| Compound | Symmetry | Method | Remark | Result | measured |
|---|---|---|---|---|---|
| CrTiN₂ | P4/mmm, no. 123 | SevenNet-0 (machine-learned potential) | - | elastic stiffness constant C44 62.41 GPa; Poisson's ratio (Hill) 0.373; polycrystalline longitudinal sound velocity 8.765 km s⁻¹; transverse elastic wave velocity in the polycrystal 3.942 km s⁻¹; elastic Debye temperature θ_D 628.6 K | - |
| WGeSi | I4mm | SevenNet-0 (machine-learned potential) | - | elastic stiffness constant C44 48.11 GPa | - |
| PtPdTe₂ | P3̄m1, no. 164 | PET-OMAD-S (machine-learned potential) | - | elastic stiffness constant C44 20.94 GPa; Poisson's ratio (Hill) 0.405; polycrystalline longitudinal sound velocity 3.679 km s⁻¹; transverse elastic wave velocity in the polycrystal 1.468 km s⁻¹; elastic Debye temperature θ_D 178.4 K | - |
| CrPtSb₂ | P3̄m1, no. 164 | MACE-MPA-0 (machine-learned potential) | - | elastic stiffness constant C44 37.12 GPa; Poisson's ratio (Hill) 0.327; polycrystalline longitudinal sound velocity 3.675 km s⁻¹; transverse elastic wave velocity in the polycrystal 1.864 km s⁻¹; elastic Debye temperature θ_D 226.1 K | - |
| Ni₂PtCo₂Fe₅ | P4mm, no. 99 | SevenNet-0 (machine-learned potential) | - | elastic stiffness constant C44 74.73 GPa; Poisson's ratio (Hill) 0.326 | - |
| Sc₃GaIn₂N₆ | P31m, no. 157 | PET-OMAD-S (machine-learned potential) | - | elastic stiffness constant C44 51.00 GPa; highest Γ-point phonon frequency of the simulation cell 610.1 cm⁻¹ | - |
| SnZr₂GeO₈ | I4̄2m, no. 121 | MACE-MPA-0+D3(BJ) (machine-learned potential) | - | elastic stiffness constant C44 47.62 GPa; highest Γ-point phonon frequency of the simulation cell 712.9 cm⁻¹; Poisson's ratio (Hill) 0.347; polycrystalline longitudinal sound velocity 7.083 km s⁻¹; transverse elastic wave velocity in the polycrystal 3.427 km s⁻¹; elastic Debye temperature θ_D 514.2 K | - |
| ZrHfSiGeO₈ | I4̄m2, no. 119 | MACE-MPA-0 (machine-learned potential) | - | elastic stiffness constant C44 85.42 GPa; highest Γ-point phonon frequency of the simulation cell 931.9 cm⁻¹; energy of mixing ΔE_mix (reference states: HfZrSi₂O₈ and HfZrGe₂O₈, both in space group I4̄m2) 4.674 meV/atom; Poisson's ratio (Hill) 0.312; polycrystalline longitudinal sound velocity 7.293 km s⁻¹; transverse elastic wave velocity in the polycrystal 3.812 km s⁻¹ | - |
| HgCdSSe | P3m1, no. 156 | LDA | doubtful | elastic stiffness constant C44 13.10 GPa; Poisson's ratio (Hill) 0.392; polycrystalline longitudinal sound velocity 3.495 km s⁻¹; transverse elastic wave velocity in the polycrystal 1.474 km s⁻¹; elastic Debye temperature θ_D 167.6 K | - |
| LaY | P-6m2 | SevenNet-l3i5 (machine-learned potential) | - | elastic stiffness constant C44 9.12 GPa | - |
| CdPbSeTe | R3m, no. 160 | PET-OMat-S (machine-learned potential) | - | elastic stiffness constant C44 15.44 GPa; Poisson's ratio (Hill) 0.346; polycrystalline longitudinal sound velocity 2.980 km s⁻¹; transverse elastic wave velocity in the polycrystal 1.447 km s⁻¹; elastic Debye temperature θ_D 157.0 K | - |
| MoHfN₂ | P6̄m2, no. 187 | MACE-MPA-0 (machine-learned potential) | doubtful: it relaxed to a cell whose proportions differ from the given one's by over 8% | elastic stiffness constant C44 88.06 GPa; Poisson's ratio (Hill) 0.323; polycrystalline longitudinal sound velocity 5.276 km s⁻¹; transverse elastic wave velocity in the polycrystal 2.700 km s⁻¹; elastic Debye temperature θ_D 406.5 K | - |
| GaInO₃ | R3c, no. 161 | PBEsol | - | elastic stiffness constant C44 66.02 GPa; Poisson's ratio (Hill) 0.312; polycrystalline longitudinal sound velocity 6.287 km s⁻¹; transverse elastic wave velocity in the polycrystal 3.285 km s⁻¹; elastic Debye temperature θ_D 491.5 K | - |
| TlGaTe2 | I4/mcm | PET-OMat-S (machine-learned potential) | - | elastic stiffness constant C44 9.77 GPa; Poisson's ratio (Hill) 0.265; polycrystalline longitudinal sound velocity 2.248 km s⁻¹; transverse elastic wave velocity in the polycrystal 1.271 km s⁻¹; elastic Debye temperature θ_D 131.9 K | Debye temperature 155 K (TlSe type) |
| MoTiLiNaO₆ | R3, no. 146 | PET-MAD-S 1.6+D3(BJ) (machine-learned potential) | - | elastic stiffness constant C44 21.46 GPa; highest Γ-point phonon frequency of the simulation cell 894.1 cm⁻¹; energy of mixing ΔE_mix (reference states: Li₂TiMoO₆ and Na₂TiMoO₆, both in space group R3) 19.02 meV/atom | - |
| TaVC₂ | P4/mmm, no. 123 | PET-OMat-S (machine-learned potential) | - | elastic stiffness constant C44 157.7 GPa | - |
| corundum-type In₂O₃ | - | SevenNet-l3i5 (machine-learned potential) | - | elastic stiffness constant C44 54.58 GPa; Poisson's ratio (Hill) 0.330; polycrystalline longitudinal sound velocity 5.724 km s⁻¹; transverse elastic wave velocity in the polycrystal 2.883 km s⁻¹; elastic Debye temperature θ_D 406.5 K | - |
| SnC₃Si₁₂ | P3m1, no. 156 | PET-OMat-S (machine-learned potential) | - | elastic stiffness constant C44 51.96 GPa; highest Γ-point phonon frequency of the simulation cell 691.1 cm⁻¹; energy of mixing ΔE_mix (reference states: SnSi₃ and CSi₃, both in space group P3m1) 45.77 meV/atom; Poisson's ratio (Hill) 0.235; Vickers hardness (empirical model) 8.518 GPa; polycrystalline longitudinal sound velocity 7.380 km s⁻¹ | - |
| ordered In₀.₅Ga₀.₅Bi | P4₂/nmc, no. 137 | SevenNet-l3i5 (machine-learned potential) | - | elastic stiffness constant C44 2.46 GPa; Poisson's ratio (Hill) 0.446; polycrystalline longitudinal sound velocity 1.964 km s⁻¹; transverse elastic wave velocity in the polycrystal 0.616 km s⁻¹; elastic Debye temperature θ_D 67.02 K | - |
| InAl₅P₅As | R3, no. 146 | GFN1-xTB (tight binding) | - | elastic stiffness constant C44 25.67 GPa; highest Γ-point phonon frequency of the simulation cell 398.3 cm⁻¹; energy of mixing ΔE_mix (reference states: In₆P₅As and Al₆P₅As, both in space group R3) -108.0 meV/atom; Poisson's ratio (Hill) 0.295; Vickers hardness (empirical model) 4.844 GPa; polycrystalline longitudinal sound velocity 6.082 km s⁻¹ | - |
| PbHgTe2 | R3m | PET-OMat-S+D3(BJ) (machine-learned potential) | - | elastic stiffness constant C44 4.94 GPa; Poisson's ratio (Hill) 0.337 | - |
| Hf₃SeS₅ | P31m, no. 157 | PET-OMAD-S+D3(BJ) (machine-learned potential) | - | elastic stiffness constant C44 20.15 GPa; Poisson's ratio (Hill) 0.215 | - |
| AgCuAl | P3m1 | EAM (force field) | - | elastic stiffness constant C44 32.80 GPa; Poisson's ratio (Hill) 0.360; polycrystalline longitudinal sound velocity 4.874 km s⁻¹; transverse elastic wave velocity in the polycrystal 2.282 km s⁻¹; elastic Debye temperature θ_D 307.6 K | - |
| Hg₃MgSO₃ | P3m1, no. 156 | PBEsol | doubtful | elastic stiffness constant C44 2.10 GPa; Poisson's ratio (Hill) 0.467 | - |
| NbTaNa₂O₆ | R3, no. 146 | MACE-MPA-0 (machine-learned potential) | - | elastic stiffness constant C44 47.42 GPa; highest Γ-point phonon frequency of the simulation cell 906.0 cm⁻¹; Poisson's ratio (Hill) 0.278; polycrystalline longitudinal sound velocity 5.805 km s⁻¹; transverse elastic wave velocity in the polycrystal 3.219 km s⁻¹; elastic Debye temperature θ_D 461.1 K | - |
| BiSbSeTe₂ | R3m, no. 160 | PET-OMAD-S+D3(BJ) (machine-learned potential) | - | elastic stiffness constant C44 36.58 GPa | - |
| InAlGa4As6 | P3m1 | PET-MAD-S 1.6+D3(BJ) (machine-learned potential) | - | elastic stiffness constant C44 30.11 GPa; highest Γ-point phonon frequency of the simulation cell 378.9 cm⁻¹; energy of mixing ΔE_mix (reference states: InGa₅As₆ and InAl₅As₆, both in space group P3m1) 0.954 meV/atom | - |
| Al₅Ni₃ | P4/mmm, no. 123 | EAM (force field) | doubtful: it relaxed to a cell whose proportions differ from the given one's by over 8% | elastic stiffness constant C44 49.88 GPa; Poisson's ratio (Hill) 0.321 | - |
| ordered Hf₀.₈Ti₀.₂N | I4/mmm, no. 139 | PET-MAD-S 1.6 (machine-learned potential) | - | elastic stiffness constant C44 94.12 GPa; Poisson's ratio (Hill) 0.260; polycrystalline longitudinal sound velocity 5.759 km s⁻¹; transverse elastic wave velocity in the polycrystal 3.279 km s⁻¹; elastic Debye temperature θ_D 483.6 K | - |
| Al₂W₃Ti₃C₄ | P3̄m1, no. 164 | PET-OMat-S (machine-learned potential) | - | elastic stiffness constant C44 133.9 GPa | - |
| AlGa₂ScO₆ | R3, no. 146 | SevenNet-l3i5 (machine-learned potential) | - | elastic stiffness constant C44 75.76 GPa; highest Γ-point phonon frequency of the simulation cell 660.9 cm⁻¹; Poisson's ratio (Hill) 0.307; polycrystalline longitudinal sound velocity 7.790 km s⁻¹; transverse elastic wave velocity in the polycrystal 4.109 km s⁻¹; elastic Debye temperature θ_D 630.2 K | - |
| MnLaAs | P4/nmm, no. 129 | SevenNet-0 (machine-learned potential) | - | elastic stiffness constant C44 14.12 GPa | - |